First-principles data

We ran r2SCAN meta-GGA on the (11-20) surface of PtNiF2 (space group R-3m) (8.4 Å film) and found that its E<sub>vac</sub> − E<sub>F</sub> is 4.46 eV.

When a Zr<sub>Zn</sub><sup>0</sup> center in ZrCu<sub>2</sub>Zn (space group Fm-3m, no. 225) (32-atom cell) is calculated with rMS-RPBEl, the D(E) averaged from about 0.4 eV below to about 0.4 eV above E<sub>F</sub> is 0.493 states/eV per atom.

We ran TM on the (010) surface plane of PdNiTe (space group Pnma, no. 62) (7.5 Å film) (remark: doubtful: it includes the strain energy of another functional's geometry) and found that its γ<sub>surf</sub> is 1.19 J m-2.

We ran GGA-PBEsol on Cs<sub>2</sub>I<sub>3</sub>Br (space group Cm, no. 8) and found that its mean atomic volume is 52.1 Å³/atom.

We ran r2SCAN meta-GGA on Cd<sub>3</sub>Zn<sub>3</sub>Se<sub>5</sub>Te (space group P3m1, no. 156) and found that its calculated max. energy gap near E<sub>F</sub> is 0.925 eV and its calculated occupied-unoccupied gap is 0.925 eV.

When a 2D sheet of SnZnSeTe (space group P6<sub>3</sub>mc, no. 186) (1 layer) is calculated with r2SCAN+rVV10, the cleavage energy E<sub>cl</sub> is 0.32 J m-2.

We ran r2SCAN meta-GGA on a Ni<sub>Ge</sub><sup>0</sup> center in LaNiGeN (space group P4/nmm, no. 129) (32-atom cell) and found that its largest host-atom relaxation distance is 0.054 Å.

We ran GGA-PBEsol on the (11-20) surface plane of HfV<sub>3</sub>C<sub>4</sub> (space group R-3m, no. 166) (7.5 Å film) and found that its γ<sub>surf</sub> is 3.27 J m-2.